Formula & Space group & Case & Method & Remark & Result \\
\hline
BiCu4Al3(SO4)8 & C2/m & - & r2SCANh & - & calculated VBM–CBM gap 3.67 eV \\
ZnCoSi2O6 & C2/c & - & HSE & - & calculated minimum direct band gap 4.71 eV; mass per unit volume 4.10 g/cm^3; energy relative to the most stable decomposition products 26 meV atom⁻¹ \\
NbGaSi & #43 & - & r²SCAN & - & average surface energy of the equilibrium crystal shape 1.848 J/m²; fraction of the Wulff shape covered by the predominant {hkl} family 37 %; equilibrium crystal shape (ECS) flatness 1.12; elongation of the Wulff shape 1.04; equilibrium crystal shape (ECS) sphericity Ψ 0.95; 5 nm particle formation energy -0.160 eV/atom \\
Sc$_{4}$TaN$_{5}$ & #166 & - & r²SCAN & - & mass per unit volume 6.43 g/cm^3; energy relative to the most stable decomposition products 57 meV atom⁻¹; E$_{coh}$ per atom 6.81 eV/atom; density of states at the Fermi level 0.17 per eV per atom \\
Zr$_{8}$C$_{3}$N$_{4}$ & #12 & dilute Bi solute & GGA-PBEsol & - & solution energy of Bi 5.14 eV; solution energy of Bi at the solubility limit 5.62 eV; Bi impurity relaxation volume Ω$_{rel}$ 7.7 Å3 \\
Ba2Ca2Al15 & R-3m & - & GGA-PBEsol & - & mean atomic volume 20.6 Å³/atom \\
CuGa$_{31}$Sb$_{8}$As$_{24}$ & #160 & - & r2SCAN+rVV10 & - & mean atomic volume 23.8 Å³/atom \\
zincblende AlAs & #216 & - & the study of doping limits (r2SCAN+rVV10, against HSE06's band edges) & - & p-type dopability limit above the valence band edge -0.34 eV; n-type doping limit (E$_{CBM}$ − E$_{F}$) -0.56 eV; lesser of the p-type doping limit above E$_{V}$ and the n-type doping limit below E$_{C}$ -0.56 eV \\
Ba$_{2}$MgTi$_{3}$O$_{9}$ & #123 & - & r2SCAN+rVV10, without spin-orbit coupling, over all directions & - & average electron effective mass 0.70 m_e \\
Ga$_{4}$SnSb$_{2}$Se & #121 & - & the study of doping limits (r2SCAN, against HSE06's band edges) & - & n-type doping limit (E$_{CBM}$ − E$_{F}$) 0.32 eV; p-type dopability limit above the valence band edge 0.16 eV \\
CrFe11Si4 & P4mm & - & r²SCAN & - & E$_{f}$ -0.15 eV/atom \\
SrCd & Pm-3m & (110) surface & RPBE & on (110), next to Sr & DFT-RPBE H$_{2}$ dissociation barrier starting from the gas-phase molecule 0.405 eV; RPBE transition-state energy for H$_{2}$ dissociation 0.41 eV \\